Calculated properties

ωB97X-D3(BJ) run on gaseous Ti(CF3)4⁺, doublet, in loosely held pieces, cation of: tetrakis(trifluoromethyl)titanium (remark: DFT may falsely share the charge between the ion's pieces) finished: smallest Ti–C separation = 2.207 Å